Computed values

Crystal, Space group, Case, Theory, Result
Sr4BiSbBr2, P21/m, -, r²SCAN, formation energy -1.70 eV per atom
C7H3ClN2O2, P-1, -0.8% uniaxial strain along [010], LDA, theoretical smallest direct gap 2.609 eV